First-principles data

[r2SCAN+rVV10] β-Si3N4(0001) slab with 6.0 NH2 and 6.0 NH surface sites per nm², reaction N-ZrCl2(NH2)* + NH3 → N-ZrCl(NH2)2* + HCl (co-reactant's ligand exchange; following N-H* + ZrCl4 → N-ZrCl3* + HCl and then N-ZrCl3* + NH3 → N-ZrCl2(NH2)* + HCl; the grafted Zr is bonded to one N and three NH2 of the surface), A_cell = 1.50 nm² (remark: not checked against measurements): adsorption energy before reaction (negative if bound) = -0.51 eV, reaction energy (from the separated reactants to the separated products) = 1.35 eV, reaction energy (from the separated reactants to the adsorbed products, before desorption) = -0.42 eV, desorption energy of the gaseous product = 1.78 eV
[RPBE//r2SCAN+rVV10] chlorinated α-Al2O3(0001), with 5.1 terminal Cl and 5.1 bridging OH per nm², reaction O-H* + Hf(NEtMe)4 → O-Hf(NEtMe)3* + HNEtMe (first ligand exchange), in-plane supercell area 1.37 nm² (remark: not checked against measurements): adsorption energy before reaction (negative if bound) = 0.41 eV, reaction energy (from the separated reactants to the separated products, at the best site found) = 2.33 eV